First-principles data

An O atom (bonded to 2 In and 1 Ga at 1.84 to 2.22 Å) in amorphous indium gallium zinc oxide with an atomic ratio of In:Ga:Zn = 3:2:1 (defect-free, melt-quenched sample 6) was studied in r²SCAN with semicore states (remark: such values missed their lab check; a learned potential made the glass), where its quadrupole coupling C_Q of ¹⁷O equals 5.51 MHz.

Within LAK on r²SCAN geometries, an O atom (bonded to 2 In and 1 Ga; 3.23 Å from the defect) at an O vacancy holding one H (charge +1; as H on metal; the missing O was bonded to 1 In and 2 Ga; nearest metals Ga at 1.8 Å, In at 1.9 Å, Ga at 2.8 Å, Ga at 3.3 Å and Ga at 3.4 Å) in amorphous indium gallium zinc oxide with an atomic ratio of In:Ga:Zn = 2:3:1 (remark: such values missed their lab check; a learned potential made the glass) is found to have a quadrupole coupling C_Q of ¹⁷O of 4.72 MHz.

Within r²SCAN with semicore states, an O atom (bonded to 2 In and 2 Zn at 1.98 to 2.23 Å) in amorphous indium gallium zinc oxide with an atomic ratio of In:Ga:Zn = 2:1:3 (defect-free, melt-quenched sample 3) (remark: such values missed their lab check; a learned potential made the glass) is found to have a quadrupole coupling C_Q of ¹⁷O of -2.54 MHz.

Within r2SCAN, an O atom (bonded to 1 Ga and 2 Zn; 1.97 Å from the defect) at interstitial H (charge -1; as a hydroxyl; nearest metals Zn at 2.4 Å, Zn at 2.4 Å, Ga at 2.5 Å, Zn at 2.9 Å and Zn at 3.1 Å) in amorphous Ga-Zn-O with Ga:Zn = 1:2 (remark: such values missed their lab check; a learned potential made the glass; metals trap two of the electrons, and in HSE06 such forms are almost never as stable as charge +1; includes a lasting rearrangement of the glass) is found to have a quadrupole coupling C_Q of ¹⁷O of 3.83 MHz and a field-gradient asymmetry η of 0.63.

An O atom (bonded to 3 Ga; 3.20 Å from the defect) at interstitial H (charge +1; as a hydroxyl; nearest metals Ga at 2.5 Å, Ga at 2.5 Å, Ga at 3.3 Å, Zn at 3.4 Å and Ga at 3.5 Å) in amorphous indium gallium zinc oxide with an atomic ratio of In:Ga:Zn = 1:3:2 was studied in HSE06 on r²SCAN geometries (remark: such values missed their lab check; a learned potential made the glass), where its quadrupole coupling C_Q of ¹⁷O equals 6.07 MHz.

An O atom (bonded to 2 Ga and 2 Zn; 2.73 Å from the defect) at an O vacancy holding one H (charge +1; as H on metal; the missing O was bonded to 2 Ga and 1 Zn; nearest metals Ga at 1.6 Å, Zn at 1.9 Å, Ga at 2.1 Å, Zn at 3.4 Å and Zn at 3.7 Å) in amorphous Ga-Zn-O with Ga:Zn = 2:1 was studied in HSE06 on r²SCAN geometries (remark: such values missed their lab check; a learned potential made the glass), where its quadrupole coupling C_Q of ¹⁷O equals 5.74 MHz.

Within r²SCAN with semicore states, an O atom (bonded to 1 In and 2 Ga at 1.87 to 2.05 Å) in amorphous In-Ga-O with In:Ga = 1:2 (defect-free, melt-quenched sample 5) (remark: such values missed their lab check; a learned potential made the glass) is found to have a quadrupole coupling C_Q of ¹⁷O of 4.04 MHz.

An O atom (bonded to 1 In and 2 Ga at 1.80 to 2.31 Å) in amorphous indium gallium zinc oxide with an atomic ratio of In:Ga:Zn = 1:4:1 (defect-free, melt-quenched sample 6) was studied in r²SCAN with semicore states (remark: such values missed their lab check; a learned potential made the glass; the sign means little, as η is near 1), where its quadrupole coupling C_Q of ¹⁷O equals -5.29 MHz.